Al3PSb2 in I4/mmm
functional: DFT-LDA
electronic density of states near the Fermi level (within about 0.2 eV): 0.462 states/eV per atom

GdPtHgZn in F-43m
functional: PBEsol+U
electronic density of states near the Fermi level (within about 0.2 eV): 0.531 states/eV per atom
average Fermi velocity: 7.263 10⁵ m/s
spin polarization around the Fermi energy: 2.73 %
highest spin moment of any atom: 7.064 μ_B

α′-Ag3In
functional: WC
remark: doubtful
electronic density of states near the Fermi level (within about 0.2 eV): 0.297 states/eV per atom

Sc2TaBiN4 in P-6m2, +3% uniaxial strain along [1-100]
functional: DFT-LDA
electronic density of states near the Fermi level (within about 0.2 eV): 0.233 states/eV per atom

Ba2BiTaO6 in P4/mmm, at 16 GPa
functional: DFT-LDA
electronic density of states near the Fermi level (within about 0.2 eV): 0.111 states/eV per atom

TiTaNbN3 in Imm2, +3.6% biaxial strain parallel to (010)
functional: DFT (PBE)
electronic density of states near the Fermi level (within about 0.2 eV): 0.340 states/eV per atom

SnCdS2 in P4mm
functional: PBE+D2
remark: doubtful
electronic density of states near the Fermi level (within about 0.2 eV): 0.115 states/eV per atom

Mg2Cd in Fm-3m
functional: DFT (PBEsol)
electronic density of states near the Fermi level (within about 0.2 eV): 0.488 states/eV per atom
average Fermi velocity: 9.442 10⁵ m/s
intraband plasma frequency ωp (isotropic average): 7.180 eV
directionally averaged resistivity–mean free path product: 9.955 10⁻¹⁶ Ω m²

δ′-Ti2N in I41/amd, +3% biaxial strain in the (001) plane
functional: DFT (PBEsol)
electronic density of states near the Fermi level (within about 0.2 eV): 0.521 states/eV per atom

TiRu2Al in Fm-3m, using the TiNi2Al cell parameters
functional: DFT (PBEsol)
electronic density of states near the Fermi level (within about 0.2 eV): 0.796 states/eV per atom
average Fermi velocity: 3.752 10⁵ m/s
GH: 134.0 GPa
Hill-averaged Young's modulus: 355.7 GPa
C11: 514.7 GPa
C12: 258.6 GPa

Ga3AlN2As2 in P3m1
functional: WC
electronic density of states near the Fermi level (within about 0.2 eV): 0.150 states/eV per atom

SnGeO2Se2 in Cmmm, using the SnGeO2S2 cell parameters
functional: MS2
electronic density of states near the Fermi level (within about 0.2 eV): 0.169 states/eV per atom